Calculated properties

[r²SCAN] wurtzite-derived cadmium germanium nitride, neutral nitrogen-site vacancy, N-rich: defect formation energy = 2.0 eV
[r²SCAN+rVV10] AgZn6InTe8 in P-42m, No. 111, neutral silver-site vacancy, Ag-rich: defect formation energy = 0.5 eV
[r²SCAN+rVV10] HgIn6Te4 in P-1, No. 2, neutral mercury-site vacancy, Hg-rich: defect formation energy = 0.2 eV
[HSE] ordered Mg0.4Cd0.2Zn0.4S in I-4m2, No. 119, neutral sulfur-site vacancy, S-rich: defect formation energy = 3.3 eV
[r²SCAN] Sr4Nb5O15 in C2/c, neutral O vacancy, O-rich: defect formation energy = 6.6 eV
[r²SCAN] MgGa2SnN4 in Pc, No. 7, neutral nitrogen-site vacancy, N-rich: defect formation energy = 2.6 eV
[r²SCAN] La3B2N3 in P2/m, No. 10, neutral nitrogen-site vacancy, N-rich: defect formation energy = 2.7 eV
[r²SCAN+U] Mn2V3O8 in C2/m, No. 12, neutral oxygen-site vacancy, O-rich: defect formation energy = 4.1 eV
[r²SCAN] Ti8In4CN3 in P-3m1, No. 164, neutral nitrogen-site vacancy, N-rich: defect formation energy = 4.6 eV
[r²SCAN+rVV10] ordered Mg0.25Hg0.25Zn0.5Se in I-4, No. 82, neutral selenium-site vacancy, Se-rich: defect formation energy = 2.5 eV
[r²SCAN] SrGa2O4 in P21/c, neutral O vacancy, O-rich: defect formation energy = 4.1 eV
[r²SCAN+rVV10] PbSn3Te4 in Pm-3m, No. 221, neutral tellurium-site vacancy, Te-rich: defect formation energy = 2.1 eV
[r²SCAN] KSbS2 in C2/c, No. 15, neutral sulfur-site vacancy, S-rich: defect formation energy = 1.8 eV
[r²SCAN] Y3Ti5N8 in R-3m, neutral N vacancy, N-rich: defect formation energy = 3.2 eV
[r²SCAN] Sr3Pt3Zn2 in Cmcm, No. 63, neutral zinc-site vacancy, Zn-rich: defect formation energy = 1.2 eV
[HSE] Sr3Ga4O9 in P-1, No. 2, neutral oxygen-site vacancy, O-rich: defect formation energy = 4.1 eV
[r²SCAN] Ho2Rh3Ga5 in Ibam, No. 72, neutral gallium-site vacancy, Ga-rich: defect formation energy = 2.3 eV
[r²SCAN] ordered AgIn0.5Ga0.5O2 in P2/m, No. 10, neutral oxygen-site vacancy, O-rich: defect formation energy = 3.4 eV
[r²SCAN] PbCd6O8 in Fm-3m, neutral Cd vacancy, Cd-rich: defect formation energy = 4.8 eV
[HSE] BaGeO3 in P212121, neutral O vacancy, O-rich: defect formation energy = 3.4 eV
[r²SCAN] LaPt4Ga6 in P-6m2, No. 187, neutral gallium-site vacancy, Ga-rich: defect formation energy = 1.4 eV
[HSE] clinopyroxene magnesium metagermanate, neutral oxygen-site vacancy, O-rich: defect formation energy = 3.6 eV
[r²SCAN] monoclinic Cu2SiS3 in Cc, No. 9, neutral copper-site vacancy, Cu-rich: defect formation energy = 0.4 eV
[r²SCAN+rVV10] InGeSe3 in P-31m, No. 162, neutral selenium-site vacancy, Se-rich: defect formation energy = 1.6 eV